First-principles data

## α-quartz SiO2 (P3221), complex of H at an interstitial site and H at an interstitial site, N↑ − N↓ equivalent to 1 μB at q = -1 and 0 μB at q = -2
HSE06 + one-dimensional multiphonon theory results
remark: one charge is never the lowest (negative U); the pair isn't bound at some charges; one vibration describes it poorly; the repulsion is overstated; depends on where the coupling is taken; such values missed their lab check badly, and real capture can be far faster
σn (direct multiphonon, 300 K, q = -1): 9.3e-21 cm²
σn (direct multiphonon, 150 K, q = -1): 3.1e-22 cm²
σn (direct multiphonon, 450 K, q = -1): 4.6e-20 cm²
direct multiphonon rate coefficient for electron capture at T = 300 K into the defect with initial charge q = -1: 1.6e-13 cm³/s
local Arrhenius activation energy of the electron-capture cross-section σn at about 300 K, trap charge -1 before capture: 0.11 eV

## gas-phase ion-pair formation e⁻ + tBuNH2 → tBu⁺ + NH2⁻ + e⁻, parent molecule: tert-butylamine
CCSD(T)//ωB97X-D3(BJ) results
remark: not checked against measurements
thermochemical threshold Eth(0 K): 9.71 eV

## OH-terminated amorphous Al2O3 (7.2 OH nm⁻²), reaction O-H* + ZnEt2 → O-ZnEt* + C2H6 (ZnEt2 = diethylzinc), A = 1.11 nm² per cell
r2SCAN+rVV10 results
remark: this method missed its lab check on barriers; one patch of a glass that a learned potential made; the slab has a lower form
barrier height measured from the adsorbed state: 0.41 eV
transition-state energy referenced to the reactants at infinite separation: -0.71 eV

## low-density non-crystalline InGaZnO4 (mass density 4.75 g/cm³), O atom (bonded to 1 In and 3 Zn; 3.03 Å from the defect) at an O vacancy holding one H (charge -1; as H on metal; the missing O was bonded to 3 In; nearest metals In at 1.6 Å, In at 1.9 Å, In at 2.1 Å, Zn at 3.0 Å and Zn at 3.3 Å)
HSE06 on r2SCAN geometries results
remark: such values missed their lab check; a learned potential made the glass; it may ionize in a larger cell; metals trap two of the electrons, and in HSE06 such forms are almost never as stable as charge +1; the sign means little, as η is near 1
¹⁷O C_Q: -1.14 MHz

## fluorite-type PtSn2, r2SCAN-optimized geometry
HSE06 + Boltzmann transport with a constant relaxation time results
remark: the same calculation in r2SCAN missed its lab check on Hall coefficients for a constant mean free path; the mean Hall coefficient's sign depends on the scattering that is assumed
normal Hall coefficient at 295 K (low field, negative for n-type conduction): 0.826 ×10⁻¹⁰ m³/C

## W (Im-3m), off-center F on W's site
DFT-r2SCAN results
remark: not checked against measurements
formation energy above that of the most favorable F site: 0.00 eV

## amorphous Al2O3 layer between TiN(001) electrodes, heterointerface 2
DFT-r2SCAN results
remark: one small model of the interface; the same calculation in HSE06 failed its lab check on electron barriers
hole barrier height from the Fermi level to the oxide VBM: 3.60 eV

## Sr2HfO4 in the Ruddlesden-Popper structure, zero-stress P42/ncm geometry, axes as in the high-symmetry RP parent cell, a ≤ b
r2SCAN+rVV10 results
lattice parameter a: 4.103 angstrom
unit-cell edge length b: 4.103 angstrom
c-axis length: 12.545 angstrom
V/Z: 105.59 Å3

## hexagonal La2O3 (P-3m1), substitutional Y on the La site, ground-state configuration in each charge state
DD-r2SCAN results
remark: not checked against measurements
ε(0/-) − Ev: 5.67 eV
pressure coefficient of ε(0/-1) − EV: 20 meV/GPa
∂(E_CBM − ε(0/-1))/∂P: -17 meV/GPa

## cubic CaF2, Ni at an interstitial site
DFT-r2SCAN results
net atomic charge of Ni from Bader analysis, defect charge state +3: 1.69 e
net atomic charge of Ni from Bader analysis, defect charge state +2: 1.40 e
net atomic charge of Ni from Bader analysis, defect charge state +1: 0.79 e
net atomic charge of Ni from Bader analysis, defect charge state 0: 0.16 e
net atomic charge of Ni from Bader analysis, defect charge state -2: -0.95 e

## bare Cu(111), ordered monolayer of the phosphonic acid C12H11O3P (R-PO(OH)2 → RPO3H* + ½ H2, R = biphenyl-4-yl), 4.55 molecules per nm², 2 per cell
BEEF-vdW on rev-vdW-DF2 geometries results
remark: this kind of calculation missed its lab check; such changes were mostly too negative
work function shift ΔΦ on coating: -1.90 eV

## reaction 5 Ni(acac)2(g) + 13 Al(C2H5)3(g) → Ni5Al3(s) + 10 Al(C2H5)2(acac)(g) + 19 C2H4(g) + 19/2 H2(g), acac: acetylacetonate
optB88-vdW//rev-vdW-DF2 results
remark: this method missed its lab check, putting depositions too far uphill
reaction energy without zero-point or thermal corrections: -10.65 eV
Gibbs reaction energy at 200 °C, all gases at 1 bar each: -25.00 eV
Gibbs reaction energy at 300 °C, all gases at 1 bar each: -27.48 eV
Gibbs reaction energy at 400 °C, all gases at 1 bar each: -29.93 eV

## Si (Fd-3m), ordered alloy with Ti on 1 of 16 Si sites, charge-neutral Si15Ti cell with F-43m symmetry, sheared on the (111) plane in the [11-2] direction, remaining stresses relaxed to zero
DFT-r2SCAN results
remark: the structure may change to another form before the highest stress
length of the most stretched Si–Si bond at 28% shear strain: 2.520 angstrom

## Ru (0001), bare, reaction Si(OH)(OtBu)3 → Si(OtBu)3* + OH* (Si(OH)(OtBu)3 = tris(tert-butoxy)(hydroxy)silane), lateral cell area 1.01 nm², under 10 Pa of gas
transition-state theory on optB88-vdW//r2SCAN+rVV10 results
remark: r2SCAN+rVV10 missed its lab check on sticking probabilities; a lower path may exist; crowded by its periodic images; with estimated vibrations
log10 of the first-order rate constant for reaction of the adsorbed species, in s⁻¹, at 250 °C: 0.9

## indium gallium oxide (amorphous, 1 In per 2 Ga), metal atom (of those within 4 Å) whose 1s level changes most at an O vacancy (charge +2)
DFT-r2SCAN results
remark: such values missed their lab check; a learned potential made the glass; some sites include a lasting rearrangement of the glass
magnitude of the ⁷¹Ga quadrupole coupling constant C_Q, averaged over 6 sites where the metal is Ga: 27.9 MHz
magnitude of the weakest ⁷¹Ga NMR quadrupolar coupling C_Q among 6 such Ga sites: 10.9 MHz
maximum absolute ⁷¹Ga quadrupolar coupling constant C_Q among 6 sites where that atom is Ga: 61.1 MHz
std. dev. (1σ) of abs(C_Q) for ⁷¹Ga over 6 sites where the atom is Ga: 17.7 MHz

## gaseous PbOCl⁺, rearranged, cation of: chlorooxolead
ωB97M-V//ωB97X-D3(BJ) results
ground-state spin multiplicity (2S + 1): 1

## hydrogen-covered silicon (110) surface, neutral N atom on Si's site, A = 1.25 nm² per surface cell
HSE06-D3(BJ)//r2SCAN+rVV10 results
remark: r2SCAN+rVV10 missed its lab check; includes a rearrangement of the surface
ΔE_seg(L6→L2), negative for favourable segregation: -0.43 eV
segregation energy from the 6th to the 3rd atomic layer, negative if favorable: 0.02 eV
ΔE_seg (L6 → L4), <0 favourable: -0.01 eV

## amorphous In-Ga-Zn oxide (In:Ga:Zn = 4:2:3), Ga atom (bonded to 5 O; 3.33 Å from the defect) at an O vacancy holding two H (charge +2; as one H on metal and a hydroxyl; the missing O was bonded to 3 In and 1 Zn; nearest metals In at 2.0 Å, Zn at 2.1 Å, In at 2.3 Å, In at 2.7 Å and Ga at 3.1 Å)
DFT-r2SCAN results
remark: not checked against measurements; a learned potential made the glass; without the cell's charged background, about 0.2 eV higher per unit of positive charge; with the core hole its sign may differ
initial-state contribution to the Ga 1s binding energy shift from the average over Ga atoms in the defect-free film: 0.49 eV
initial-state gallium 1s core-electron binding energy minus that of the same atom without the defect: 0.32 eV

## GaN(0001) surface with spectator H adatoms away from the reaction site, reaction SiH2(g) + NH2* → NH(SiH3)* (insertion in a surface bond) at a surface Ga atom, 75% H coverage of the top-layer atoms, H bonded to a neighbouring Ga, lateral cell area 1.05 nm²
r2SCAN+rVV10 results
remark: not checked against measurements; a higher saddle may lie on the way; a structure isn't fully relaxed; the surface rearranged as it relaxed
apparent barrier referenced to separated reactants: -0.76 eV

## T-phase (P42/nmc) HfO2 (112) film with 8 layers of metal ions and vacuum on both sides, orientation given for a 3.6 × 3.6 × 5.2 Å bulk cell, 1×2 slab cell, adsorbate-free
r2SCAN+rVV10 results
remark: not checked against measurements; it may have no barrier to the lower form; only metastable; the k-mesh can miss a band edge
average bulk-based EA of the two surfaces: 2.02 eV

## a free-standing (101) film of 8 cation layers cut from polar orthorhombic (Pca21) ZrO2, polar axis c, with 2 × (OH⁻ added on the positive face and H⁺ added on the negative face) per 37 Å² cell
r2SCAN on r2SCAN+rVV10 geometries results
remark: not checked against measurements
E(parent bulk) − E(monoclinic P21/c bulk): 50.0 meV per cation

## CH3I on the Al/Ni-terminated (110) surface of NiAl
rev-vdW-DF2 results
remark: this method missed its lab check on binding energies
harmonic free energy of adsorption at 10 Pa and 200 °C: 0.59 eV
harmonic free energy of adsorption at 10 Pa and 300 °C: 0.81 eV
harmonic free energy of adsorption at 10 Pa and 400 °C: 1.02 eV

## single indium adatom on an unsupported perfect monolayer of h-BN, TS for passing through the sheet
r2SCAN+rVV10 results
absolute out-of-plane displacement from the sheet mid-plane: 0.64 angstrom
QTAIM charge of In: 1.18 e
local magnetic moment on the In atom from Hirshfeld partitioning: 0.06 Bohr magnetons
total magnetic moment: 1 Bohr magnetons
nearest-neighbour In–N distance: 2.03 angstrom
nearest-neighbour In–B distance: 2.12 angstrom

## amorphous multicomponent oxide with In, Ga and Zn cations in a mole ratio of 10:1:1, O atom (bonded to 4 In; 2.96 Å from the defect) (the higher in coupling of 2 such) at an O vacancy (charge 0; the missing O was bonded to 3 In; nearest metals In at 1.7 Å, In at 2.1 Å, In at 2.1 Å, In at 3.1 Å and In at 3.6 Å)
HSE06 on r2SCAN geometries results
remark: such values missed their lab check; a learned potential made the glass; the sign means little, as η is near 1
¹⁷O C_Q: 2.05 MHz